Task: estimate the DFT-PBEsol result for cubic MgCaS2 [Fd-3m].
Answer: calculated energy band gap 2.5 eV

Task: estimate the GLLB-SC result for rock-salt ZnO [Fm-3m] (+1.6% biaxial strain in the (001) plane, other dimensions held).
Answer: calculated energy band gap 2.0 eV
In experiments on unstrained ZnO (phase not stated), the band gap is 3.4 eV (bulk, experimental value).

Q: What does DFT-HSE06 give for rhombohedral GeBiSbTe4 [R3m] (ε_biax = -1% in the (0001) plane)?
A: The calculated energy band gap is 0.4 eV.
When unstrained GeBiSbTe4 (trigonal, R-3m) is measured, the band gap is 0.2 eV.

Q: What does RPBE give for hexagonal Cu3N [P6_322] (lattice parameters set to Ni3N values)?
A: The calculated energy band gap is 0.0 eV.
Measurements on unstrained Cu3N (phase not stated) find an optical gap of 1.48 eV (powder, direct gap, Cu second phase present).

Q: What does DFT (LDA) give for trigonal Ga4TeSe3 [P3m1] (uniaxial [1-100] strain of -0.75%)?
A: The calculated energy band gap is 0.3 eV.

Task: estimate the HSE06@PBE result for monoclinic HfCl4 [P2/c] (uniaxial [001] strain of -1%).
Answer: calculated energy band gap 5.5 eV

Task: estimate the optB88-vdW result for trigonal AlGaAsSb [P3m1] (applied [1-100]–[0001] shear of +5.4%).
Answer: calculated energy band gap 0.0 eV

Task: estimate the PBE0@PBE result for trigonal Ca2BaS3 [P-3m1] (lattice parameters set to BaSr2S3 values).
Answer: calculated energy band gap 4.0 eV